We ran r2SCAN+rVV10 on kotoite-type magnesium orthoborate and found that its calculated bandgap energy is 6.24 eV.